DFT results

compound & symmetry & theory & formation energy [eV per atom] \\
\hline
Bi$_{2}$Sb$_{2}$S$_{3}$Te$_{3}$ & Pm & r2SCAN+D3(BJ) & -0.26 \\